{"formula": "m-hafnia", "case": "interstitial nitrogen (Nᵢ), N↑ − N↓ equivalent to 1 μB at q = 0 and 0 μB at q = -1", "xc": "HSE06 + one-dimensional multiphonon theory", "remark": "the host also self-traps holes; other routes probably dominate; near or past the s-wave limit, so it only shows fast capture; depends on where the coupling is taken; such values missed their lab check badly, and real capture can be far faster", "hole-capture cross section of the -1 charge state at 300 K, direct multiphonon process [cm²]": 4.3e-16, "hole-capture cross section of the -1 charge state at 150 K, direct multiphonon process [cm²]": 3.2e-16, "hole-capture cross section of the -1 charge state at 450 K, direct multiphonon process [cm²]": 8e-16, "direct multiphonon rate coefficient for hole capture at T = 300 K into the defect with initial charge q = -1 [cm³/s]": 2.9e-09, "E_a of the hole-capture cross-section σ_p(T) around 300 K (initial charge state q = -1) [eV]": 0.03}